Simulation summary

HSE06 predicts that a Si dangling bond with three C back bonds near the interface of SiO2 on 4H-SiC{0001} polar faces (0.8 Å into the 4H-SiC from interface 1, the Si face, (0001), of 4H-SiC against SiO2, total charge -1, reaction: Si-H → bare Si + H in a nearby bond) (remark: one path at one site in one model; this method missed its lab check) has an energy of the final state relative to the neutral passivated site alone and an electron at the conduction edge of 4H-SiC of 3.74 eV.